Task: estimate the PBEsol on HSE06 geometries result for the (B_{Mg}–Hᵢ) defect complex in periclase (MgO) (charge +1, spin 1/2, about Cs symmetry, nucleus: Mg with 6 O at 2.07 to 2.12 Å, 4.69 Å from the atom with the most spin) (remark: this charge is never the stable one).
Answer: ²⁵Mg quadrupolar coupling constant CQ 2.74 MHz and N↑ − N↓ in the atom's Voronoi cell 0.015 electrons

Task: estimate the DD-PBE0 on HSE06 geometries result for Mg on Si's site next to Si on N's site in β-Si3N4 (P63/m) (charge -2, spin 1/2, on the N site with 3 Si at a mean 1.74 Å, about Cs symmetry, nucleus: Mg with 4 N at 1.89 to 2.29 Å and 1 Si at 2.46 Å, part of the defect, 2.46 Å from the atom with the most spin).
Answer: ²⁵Mg quadrupolar coupling constant CQ 21.3 MHz and N↑ − N↓ in the atom's Voronoi cell 0.108 electrons